DFT results

SevenNet-0 (machine-learned potential) run on TaNbCS (space group Imm2) finished: heat of formation = -0.6 eV/atom
PET-OMat-S (machine-learned potential) run on HgCdSTe (space group Pmm2) finished: heat of formation = -0.3 eV/atom
DFT-r2SCAN run on Ag3Au3InSn (space group P-6m2), 1 + 1 superlattice finished: heat of formation = -0.1 eV/atom
DFT-r2SCAN run on Mo₂WNbC₂Si₂ (space group P3m1), (1,1) superlattice finished: heat of formation = -0.1 eV/atom